Q: What does PBEsol give for monoclinic yttrium tin telluride (Y4SnTe4) (space group C2/m)?
A: The formation energy is -1.30 eV atom⁻¹.

Q: What does PBEsol give for monoclinic Pb5S2SeTe2 (space group C2/m)?
A: The formation energy is -0.45 eV atom⁻¹.

Task: estimate the SCAN+rVV10 result for orthorhombic SnGe2Si5 (space group Pmm2).
Answer: formation energy 0.09 eV atom⁻¹

Q: What does r2SCAN+rVV10 give for tetragonal francium platinum hydride (Fr2PtH4) (space group I4/mmm)?
A: The formation energy is -0.44 eV atom⁻¹.

Q: What does PET-OMAD-S (machine-learned potential) give for monoclinic BeAg2SiS4 (space group C2) (C2 ordering)?
A: The formation energy is -0.48 eV atom⁻¹.

Q: What does LDA give for orthorhombic AuPd4NiSn2 intermetallic (space group Amm2) (remark: doubtful: it includes the strain energy of another functional's geometry)?
A: The formation energy is -0.32 eV atom⁻¹.

Q: What does PBEsol give for triclinic palladium indium fluoride (PdInF6) (space group P-1)?
A: The formation energy is -1.78 eV atom⁻¹.

Q: What does LDA give for tetragonal PbSeS (space group P4/mbm) (remark: doubtful: it includes the strain energy of another functional's geometry)?
A: The formation energy is -0.34 eV atom⁻¹.